Calculated properties

Formula; Space group; Case; experiment; Functional; Remark; Result
SrSCl; Immm; -; -; r2SCAN; -; magnetic moment 0.0 μB per atom
seligmannite (PbCuAsS3); -; -; band gap 1.31 eV (orthorhombic); HSE06; -; calculated E_gap 1.7 eV
Nb5V3S20; Cm; -; -; r2SCAN+rVV10; -; "largest local moment 1.52 Bohr magnetons; volume magnetization μ0M 0.00 T; Fermi-level spin polarization magnitude 0.00 %; energy change from FM to the most stable non-FM ordering -5 meV per magnetic atom"
ScAl2; Cmmm; -; ScAl2 (Fd-3m): formation enthalpy -141.6 kJ/mol, or -0.4892 eV/atom (reaction calorimetry); r2SCAN; -; E_form -0.5 eV/atom
ZrMoAl; Amm2; -; -; r2SCAN; -; "Wulff shape elongation 1.05; flatness of the Wulff construction 1.041; weighted surface energy of the Wulff shape 2.18 J m⁻²; formation energy E_f of 5 nm NPs -0.066 eV/atom; sphericity of the Wulff shape 0.97"
NbPd6Ag; P4/mmm; -; -; r2SCAN; -; E_form -0.3 eV/atom
Ba2VO4; P2_1/c; -; -; r2SCAN+U; -; E_form -3.0 eV/atom
Ag4SnSe5; I4/m; -; -; r2SCAN; -; "ρ_calc 7.20 g cm⁻³; energy above the convex hull of competing phases 32 meV per atom; cohesive energy per atom 2.93 eV/atom; electronic density of states at the Fermi level N(EF) 0.31 per eV per atom"
BiSbTe3; R3m; (0001) slab; -; r2SCAN+rVV10; -; "electron affinity χ from a semilocal functional 4.43 eV; IE (semilocal DFT) 4.92 eV"
Nd5AsS4; I4/m; -; -; r2SCAN; 4f moments left out; magnetic moment 0.0 μB per atom
orthorhombic ZnTa2O6; -; As interstitial; -; the study of a defect (r2SCAN, against HSE06's band edges); -; "defect formation energy E_f (EF at midgap, most favorable chemical potentials) 0.71 eV; ΔEf of the interstitial (EF at mid-gap, μ of the pure element) 0.71 eV"
SrCuSeF; P4/nmm; -; -; a search for surface states (r2SCAN); -; surface band gap (semilocal DFT) 1.40 eV
Ho5Si3C; P6_3/mcm; (11-22) slab; -; r2SCAN; perhaps lowered by a distortion; surface energy γ 1.2 J m⁻²
As2TeSe2; P2_1/c; -; -; r2SCAN+rVV10; -; "G 14 GPa; Young modulus 34 GPa"
Sc3GeS2; Immm; -; -; r2SCAN; -; "G 66 GPa; Young modulus 160 GPa"
ScZr3N; Pm-3m; dilute Ta solute; -; r2SCAN; -; "enthalpy of solution of Ta -0.10 eV; heat of solution of tantalum at its solubility limit -0.10 eV; V(cell with one Ta solute) − V(pristine cell) -4.4 Å^3"
Ta6ReAu; P4/mmm; (001) surface; -; r2SCAN+rVV10; -; vacuum work function 4.8 eV
(NO2)8Sb7(AsF6)F42; Immm; -; -; optB86b-vdW; -; V/N 14 Å³/atom
TeS2; R-3m; H interstitial; -; the study of a defect (r2SCAN+rVV10, against HSE06's band edges); -; defect formation energy E_f (EF at midgap, most favorable chemical potentials) -0.02 eV
ordered inverse spinel Zn2TiO4; -; -; Zn2TiO4 (spinel, Fd-3m): density 5.12 g/cm³; r2SCAN+rVV10; -; "ρ_calc 5.39 g cm⁻³; energy above the convex hull of competing phases 7 meV per atom; cohesive energy per atom 5.22 eV/atom"
Hf4InN2; Cmcm; (130) surface; -; r2SCAN; -; surface energy γ 1.5 J m⁻²
sulvanite-type Cu3TaTe4; -; -; -; r2SCAN+rVV10; -; V/N 26 Å³/atom
Y8N7; Fm-3m; (1 0 0) slab; -; r2SCAN; -; surface energy γ 1.1 J m⁻²
Gd3Ga5O12 garnet; -; Se interstitial; -; r2SCAN; with the framework broken; binding energy for single-Se insertion -5.19 eV
TiSi2-type TiGe2; -; (1 3 1) slab; -; r2SCAN; -; r²SCAN adsorption energy E_ads of molecularly adsorbed N2 -0.73 eV
KLiMgSe2; I-4m2; -; -; HSE06; -; V/N 25 Å³/atom
MgBe2Se3; Cmc2_1; -; -; r2SCAN; -; r2SCAN high-frequency relative permittivity 5.16
δ′-LiAl3; Pm-3m; (111) surface; -; r2SCAN; -; vacuum work function 4.0 eV
NbMo4; I4/mmm; -; -; r2SCAN; -; V/N 16 Å³/atom
LaMg2Pd; Cmcm; (1 3 0) slab; -; r2SCAN; -; vacuum work function 3.4 eV
NiZr2S4; Cm; -; -; r2SCAN; -; E_form -1.6 eV/atom
InTa3O9; P2_1/m; -; -; a search for surface states (r2SCAN); -; "calculated band gap narrowing due to unoccupied surface states 0.00 eV; calculated extent of occupied surface states into the band gap 0.66 eV; calculated combined extension of occupied and unoccupied surface states into the gap 0.66 eV"